Computed values

When Ba3As2Si2 [Immm] is calculated with r2SCAN, the volume is 30.2 A^3/atom.
When RhCu6 [R-3m] is calculated with BEEF-vdW, the electronic density of states near the Fermi level (within about 0.2 eV) is 0.370 states/eV per atom.